Simulation summary

tetragonal Mn-Ru-Al compound MnRu2Al (I4/mmm, No. 139) was studied in DFT-LDA, where its total magnetic moment per atom equals 0.00 μB/atom.
Within DFT-LDA, cubic Mn3GaN (manganese gallium nitride) (Pm-3m, No. 221) (+1% (001) biaxial strain) is found to have a total magnetic moment per atom of 0.59 μB/atom.
Within DFT (PBEsol), orthorhombic CrNbO4 (chromium niobium oxide) (Cmcm, No. 63) (remark: not the ground state) is found to have a total magnetic moment per atom of 0.50 μB/atom.
Within DFT (PBE), tetragonal Fe-Co-Ni compound Fe2Co3Ni3 (P4mm, No. 99) is found to have a total magnetic moment per atom of 1.48 μB/atom.
Within DFT-LDA, γ′-Fe4C (FM ordering) is found to have a total magnetic moment per atom of 1.57 μB/atom.
rhombohedral Ce-Li-Ag compound Ce2Li3Ag (R-3m, No. 166) was studied in DFT (PBEsol), where its total magnetic moment per atom equals 0.36 μB/atom.
Within r2SCAN meta-GGA, NiAs-type CrTe (+2% (0001) biaxial strain, out-of-plane dimension fixed) (remark: not the ground state) is found to have a total magnetic moment per atom of 0.00 μB/atom. When unstrained CrTe (P63/mmc) is measured, the saturation moment per atom is 1.2 μB.
VSSe (P63mc) (on the lattice of SnSSe) was studied in DFT (PBE), where its total magnetic moment per atom equals 0.36 μB/atom.